Simulation summary

Task: estimate the HSEsol result for a niobium–lutetium defect pair (Nb_{Hf}–Lu_{Hf}) in monoclinic hafnium dioxide (space group P2_1/c, No. 14) (ground-state structure at each charge state q) (remark: not checked against measurements).
Answer: relaxation volume in charge state 0 0.9 Å3, strain derivative of the formation energy in charge state 0 under tensile biaxial strain in the (001) plane -15 meV/% and ∂E_form/∂ε for [100] uniaxial loading with free lateral relaxation, tensile strain positive, charge 0 -4 meV/%